| Crystal | Symmetry | Method | Remark | Result |
|---|---|---|---|---|
| AlInS3 | Cmc2_1 | r2SCAN and r2SCAN+rVV10 | signs depend on the cell's orientation | EO coefficient r33 -0.59 pm/V |
| Mg2N8Si5 | Cc | DFT-r2SCAN | signs depend on the cell's orientation | EO coefficient r23 0.04 pm/V; EO coefficient r31 -0.02 pm/V; EO coefficient r42 0.01 pm/V |
| Be2STe | I-42d | DFT-r2SCAN | signs depend on the cell's orientation | EO coefficient r41 -0.33 pm/V |
| aluminium phosphate (AlPO4) | P2_1 | DFT-r2SCAN | signs depend on the cell's orientation | EO coefficient r22 0.04 pm/V; EO coefficient r32 -0.03 pm/V |
| Li4Al3Si3O12Cl | P-43n | DFT-r2SCAN | signs depend on the cell's orientation | EO coefficient r41 -0.12 pm/V |
| 4H-silicon carbide | - | DFT-r2SCAN | signs depend on the cell's orientation | EO coefficient r33 -0.09 pm/V |
| CASN (CaAlSiN3) | P2_1 | DFT-r2SCAN | signs depend on the cell's orientation | EO coefficient r32 -0.14 pm/V |
| AlGaO3 | Pna2_1 | DFT-r2SCAN | signs depend on the cell's orientation | EO coefficient r42 -0.18 pm/V; EO coefficient r51 0.06 pm/V |
| GaAl7N8 | Cm | DFT-r2SCAN | signs depend on the cell's orientation | EO coefficient r53 0.41 pm/V; EO coefficient r62 0.41 pm/V |
| SrAl2O4 | P21 | DFT-r2SCAN | signs depend on the cell's orientation | EO coefficient r43 0.16 pm/V |